Simulation summary

formula  system  theory  remark  result
gas-phase reaction HfCp2Cl2 + SiH3OH → Hf(OSiH3)Cp2Cl + HCl  second reactant: a molecular model of a lone silanol, in its smallest model; surface modeled: silica  PBE0-D3(BJ)//ωB97X-D3(BJ)  not checked against measurements; the saddle lies below the separated products  enthalpy of the singlet transition state relative to the separated reactants at 298 K 2.0 kJ mol⁻¹
gas-phase reaction Ge(NMe2)4 + HF → GeF(NMe2)3 + HNMe2  -  ωB97M-V//PBE0-D3(BJ)  not checked against measurements; the reactants first form a complex; the barrier from the reactants' complex may be much higher  one-step barrier height in enthalpy at 298 K with respect to the free reactants -3.7 kJ mol⁻¹; one-step Gibbs free energy barrier at 298 K and 1 bar relative to the separated reactants 39 kJ mol⁻¹; one-step Gibbs free energy barrier at 500 K and 1 bar relative to the separated reactants 68 kJ mol⁻¹; one-step Gibbs free energy barrier at 700 K and 1 bar relative to the separated reactants 98 kJ mol⁻¹
vapor-phase conversion of GeCl$_4$ and Zn(C$_2$H$_5$)$_2$ into GeCl$_3$CH$_2$CH$_3$ and Zn(C$_2$H$_5$)Cl by exchange of ligands  -  ωB97M-V//ωB97X-D3(BJ)  not checked against measurements  enthalpy of the singlet transition state relative to the separated reactants at 298 K 61.8 kJ mol⁻¹
the gas-phase oxidative addition RhH(CO)3 + NH3 → RhH2(NH2)(CO)3  -  PBE0-D3(BJ)//ωB97X-D3(BJ)  the same calculation in ωB97M-V missed its lab check on activation energies  enthalpy of the singlet transition state relative to the separated reactants at 298 K 150.6 kJ mol⁻¹
gas-phase reaction HfCl4 + HOSiH2OSiH2OH → Hf(OSiH2OSiH2OH)Cl3 + HCl  second reactant: a molecular model of a pair of neighbouring silanols; surface modeled: silica  PBE0-D3(BJ)//ωB97X-D3(BJ)  not checked against measurements; the saddle lies below the separated products; a proton relay through the neighboring OH wasn't searched, and can be far lower; another of the model's groups binds in the highest saddle, which may lie too low  enthalpy of the singlet transition state relative to the separated reactants at 298 K -61.9 kJ mol⁻¹
gas-phase reaction SiH2(NMe2)2 → SiH(NMe2) + HNMe2  -  PBE0-D3(BJ)  not checked against measurements  enthalpy of activation at 298 K (one step) 268.8 kJ mol⁻¹; activation entropy ΔS‡ at T = 298 K and p = 1 bar for a single step 4 J/(mol K)
gas-phase reaction Te(tBu)2 + NH3 → Te(tBu)(NH2) + isobutane  -  PBE0-D3(BJ)  not checked against measurements; the barrier from the reactants' complex may be much higher  one-step barrier height in enthalpy at 298 K with respect to the free reactants 219.7 kJ mol⁻¹; S(TS) − ΣS(separated reactants) at 298 K and 1 bar, one step -142 J/(mol K)
gas-phase reaction SiH3(NSi2H6) → SiH2 + disilazane  NSi2H6: disilylamido  ωB97M(2)//PBE0-D3(BJ)  not checked against measurements  enthalpy of activation at 298 K (one step) 300.1 kJ mol⁻¹
the gas-phase reaction Cd(OMe)2 → CdH(OMe) + HCHO  -  CCSD(T)//PBE0-D3(BJ)  not checked against measurements  enthalpy of activation at 298 K (one step) 149.2 kJ mol⁻¹
oxidative addition reaction RhCl(CO) + SiH$_2$Cl$_2$ → Rh(SiH$_2$Cl)Cl$_2$(CO) in the gas phase  -  r2SCAN-D4//ωB97X-D3(BJ)  the same calculation in ωB97M-V missed its lab check on activation energies  TS enthalpy relative to isolated reactants (triplet surface, T = 298 K) 8.7 kJ mol⁻¹
homogeneous gas-phase silylation step SiCl(CH$_3$)$_3$ + Si$_2$H$_6$ → CH$_3$Si(CH$_3$)$_2$SiH$_3$ + SiH$_3$Cl  -  PW6B95-D3(BJ)//ωB97X-D3(BJ)  not checked against measurements  enthalpy of the singlet transition state relative to the separated reactants at 298 K 242.9 kJ mol⁻¹
the gas-phase reaction As(OiPr)3 + NH3 → As(NH2)(OiPr)2 + iPrOH  -  r2SCAN-D4//PBE0-D3(BJ)  not checked against measurements; the barrier from the reactants' complex may be much higher  one-step barrier height in enthalpy at 298 K with respect to the free reactants 87.3 kJ mol⁻¹
gas-phase reaction Al(NHtBu)3 → Al(NH2)(NHtBu)2 + Me2C=CH2  -  ωB97M-V//PBE0-D3(BJ)  not checked against measurements  enthalpy of activation at 298 K (one step) 273.2 kJ mol⁻¹; Gibbs activation energy of the one-step reaction at 298 K and 1 bar 271 kJ mol⁻¹; Gibbs activation energy of the one-step reaction at 500 K and 1 bar 270 kJ mol⁻¹; Gibbs activation energy of the one-step reaction at 700 K and 1 bar 269 kJ mol⁻¹
gas-phase reaction Al(acac)3 + H2O → Al(OH)(acac)2 + Hacac  acac: acetylacetonato  PBE0-D3(BJ)//ωB97M-V  not checked against measurements; the barrier from the reactants' complex may be much higher  one-step barrier height in enthalpy at 298 K with respect to the free reactants 81.1 kJ mol⁻¹
gas-phase reaction MoH2Cp2 → MoCp2 + H2  -  rev-vdW-DF2//ωB97M-V  the same calculation in ωB97M-V missed its lab check on main-group barriers; a bond opens before this saddle, over an unknown barrier; the products need a change of spin  activation enthalpy at 298 K (one step) 162.0 kJ mol⁻¹
gas-phase reaction SiH3Br → SiH2 + HBr  -  CCSD(T)//PBE0-D3(BJ)  not checked against measurements; the saddle lies below the separated products  enthalpy of activation at 298 K (one step) 294.4 kJ mol⁻¹